Computed values

Q: What does HSE06 give for SrPbTi2O6 [No. 123]?
A: The calculated E_gap is 3.2 eV.
Experimentally, Pb0.5Sr0.5TiO3 (alloy) has an optical gap of 3.55 eV (film).

Q: What does rSCAN give for YGa2 [No. 191]?
A: The electronic density of states near the Fermi level (within about 0.2 eV) is 0.365 states/eV per atom and the mean Fermi speed is 6.951 10⁵ m/s.